Calculations on Pb_Si in zinc-blende GeSi (ordered cell, neutral defect) with r²SCAN yield a Pb–Ge interatomic distance (4 closest Ge neighbours) of 2.63 Å and a stretching force constant between lead and each of its 4 nearest germanium atoms of 7.3 eV/Å².